First-principles data

polar orthorhombic ZrO<sub>2</sub> (space group Pca2₁), (001) film at -1% biaxial strain, uniform polarization reversal with oxygen crossing the cation planes, through Pbcm by r²SCAN (remark: the same calculation in r2SCAN+rVV10 missed its lab check; real films switch at far lower fields) → intrinsic coercive field from the path's steepest slope (forward) 14.8 MV/cm, intrinsic coercive field from the path's steepest slope (backward) 14.8 MV/cm
Gd/F co-substituted polar orthorhombic Hf<sub>0.5</sub>Zr<sub>0.5</sub>O<sub>2</sub>, Gd at 6.25% of the cation sublattice and F at 3.12% of the anion sublattice, stress-free, one quasi-random Hf15Zr15Gd2O62F2 cell, uniform polarization reversal with the polar and spacer layers swapping roles by LDA (remark: the same calculation in r2SCAN+rVV10 missed its lab check; real films switch at far lower fields) → intrinsic coercive field from the path's steepest slope (forward) 12.2 MV/cm, intrinsic coercive field from the path's steepest slope (backward) 8.1 MV/cm
wurtzite-type GaN with calcium substituted on 8.33% and germanium on 8.33% of the cation sites, stress-free, one quasi-random Ga40Ca4Ge4N48 cell, uniform polarization reversal through the layered hexagonal structure by GGA-PBEsol (remark: the same calculation in r2SCAN+rVV10 missed its lab check; real films switch at far lower fields) → intrinsic coercive field from the path's steepest slope (forward) 39.2 MV/cm, intrinsic coercive field from the path's steepest slope (backward) 39.1 MV/cm
Hf<sub>0.5</sub>Zr<sub>0.5</sub>O<sub>2</sub>:Y (Pca2₁, 6.25% cation-site substitution, 1.56% of O sites vacant for charge balance), (001) film at +1% biaxial strain, one quasi-random Hf15Zr15Y2O63 cell, uniform polarization reversal with oxygen crossing the cation planes, through Pbcm by r²SCAN+rVV10 (remark: this method missed its lab check; real films switch at far lower fields) → intrinsic coercive field from the path's steepest slope (forward) 16.9 MV/cm, intrinsic coercive field from the path's steepest slope (backward) 16.0 MV/cm
polar orthorhombic (Pca21) HfO2 with La on 6.25% of the cation sites and Nb on 6.25% of the cation sites, stress-free, one quasi-random Hf28La2Nb2O64 cell, uniform polarization reversal with oxygen crossing the cation planes, through Pbcm by LDA (remark: the same calculation in r2SCAN+rVV10 missed its lab check; real films switch at far lower fields) → intrinsic coercive field from the path's steepest slope (forward) 18.3 MV/cm, intrinsic coercive field from the path's steepest slope (backward) 17.3 MV/cm
Hf<sub>0.5</sub>Zr<sub>0.5</sub>O<sub>2</sub>:Al (Pca2₁, 6.25% cation-site substitution, 1.56% of O sites vacant for charge balance), (111) film at +2% biaxial strain, one quasi-random Hf15Zr15Al2O63 cell, uniform polarization reversal with oxygen crossing the cation planes, through Pbcm by r²SCAN (remark: the same calculation in r2SCAN+rVV10 missed its lab check; real films switch at far lower fields) → intrinsic coercive field from the path's steepest slope (forward) 14.4 MV/cm, intrinsic coercive field from the path's steepest slope (backward) 16.2 MV/cm
Hf<sub>0.5</sub>Zr<sub>0.5</sub>O<sub>2</sub>:Sr (Pca2₁, 3.12% cation-site substitution, 1.56% of O sites vacant for charge balance), stress-free, one quasi-random Zr16Hf15SrO63 cell, uniform polarization reversal with oxygen crossing the cation planes, through Pbcm by GGA-PBEsol (remark: the same calculation in r2SCAN+rVV10 missed its lab check; real films switch at far lower fields) → intrinsic coercive field from the path's steepest slope (forward) 16.9 MV/cm, intrinsic coercive field from the path's steepest slope (backward) 17.3 MV/cm
wurtzite ZnO with Be on 25% of the cation sites, stress-free, one quasi-random Zn36Be12O48 cell, uniform polarization reversal through the layered hexagonal structure by LDA (remark: the same calculation in r2SCAN+rVV10 missed its lab check; real films switch at far lower fields) → intrinsic coercive field from the path's steepest slope (forward) 27.1 MV/cm, intrinsic coercive field from the path's steepest slope (backward) 27.0 MV/cm
Lu-substituted wurtzite Al<sub>0.67</sub>Sc<sub>0.33</sub>N (8.33% cation-site substitution), stress-free, one quasi-random Al28Sc16Lu4N48 cell, uniform polarization reversal through the layered hexagonal structure by GGA-PBEsol (remark: the same calculation in r2SCAN+rVV10 missed its lab check; real films switch at far lower fields) → intrinsic coercive field from the path's steepest slope (forward) 7.7 MV/cm, intrinsic coercive field from the path's steepest slope (backward) 7.4 MV/cm
Sc-substituted wurtzite GaN (33.3% cation-site substitution), (0001) film at +2% biaxial strain, one quasi-random Ga32Sc16N48 cell, uniform polarization reversal through the layered hexagonal structure by r²SCAN (remark: the same calculation in r2SCAN+rVV10 missed its lab check; real films switch at far lower fields) → intrinsic coercive field from the path's steepest slope (forward) 19.5 MV/cm, intrinsic coercive field from the path's steepest slope (backward) 19.5 MV/cm
wurtzite Al0.75Sc0.25N with Ga on 8.33% of the cation sites, (0001) film at 0% biaxial strain, one quasi-random Al32Sc12Ga4N48 cell, uniform polarization reversal through the layered hexagonal structure by LDA (remark: the same calculation in r2SCAN+rVV10 missed its lab check; real films switch at far lower fields) → intrinsic coercive field from the path's steepest slope (forward) 25.4 MV/cm, intrinsic coercive field from the path's steepest slope (backward) 24.8 MV/cm
HfO<sub>2</sub>:Sr (Pca2₁, 3.12% cation-site substitution, 1.56% of O sites vacant for charge balance), (001) film at -3% biaxial strain, one quasi-random Hf31SrO63 cell, uniform polarization reversal with oxygen crossing the cation planes, through Pbcm by GGA-PBEsol (remark: the same calculation in r2SCAN+rVV10 missed its lab check; real films switch at far lower fields) → intrinsic coercive field from the path's steepest slope (forward) 21.9 MV/cm, intrinsic coercive field from the path's steepest slope (backward) 19.6 MV/cm
ZrO<sub>2</sub>:Ba (Pca2₁, 3.12% cation-site substitution, 1.56% of O sites vacant for charge balance), (001) film at -1% biaxial strain, one quasi-random Zr31BaO63 cell, uniform polarization reversal with the polar and spacer layers swapping roles by r²SCAN+rVV10 (remark: this method missed its lab check; real films switch at far lower fields) → intrinsic coercive field from the path's steepest slope (forward) 10.4 MV/cm, intrinsic coercive field from the path's steepest slope (backward) 7.9 MV/cm
Lu-substituted wurtzite Ga<sub>0.75</sub>Sc<sub>0.25</sub>N (16.7% cation-site substitution), stress-free, one quasi-random Ga28Sc12Lu8N48 cell, uniform polarization reversal through the layered hexagonal structure by r²SCAN (remark: the same calculation in r2SCAN+rVV10 missed its lab check; real films switch at far lower fields) → intrinsic coercive field from the path's steepest slope (forward) 15.7 MV/cm, intrinsic coercive field from the path's steepest slope (backward) 16.3 MV/cm
polar orthorhombic (Pca21) Hf<sub>0.5</sub>Zr<sub>0.5</sub>O<sub>2</sub> with Ti on 6.25% of the cation sites, (111) film at -2% biaxial strain, one quasi-random Hf15Zr15Ti2O64 cell, uniform polarization reversal with oxygen crossing the cation planes, through Pbcm by GGA-PBEsol (remark: the same calculation in r2SCAN+rVV10 missed its lab check; real films switch at far lower fields) → intrinsic coercive field from the path's steepest slope (forward) 15.1 MV/cm, intrinsic coercive field from the path's steepest slope (backward) 14.6 MV/cm
HfO<sub>2</sub>:Ca (Pca2₁, 3.12% cation-site substitution, 1.56% of O sites vacant for charge balance), (001) film at -2% biaxial strain, one quasi-random Hf31CaO63 cell, uniform polarization reversal with the polar and spacer layers swapping roles by r²SCAN (remark: the same calculation in r2SCAN+rVV10 missed its lab check; real films switch at far lower fields) → intrinsic coercive field from the path's steepest slope (forward) 15.6 MV/cm, intrinsic coercive field from the path's steepest slope (backward) 15.0 MV/cm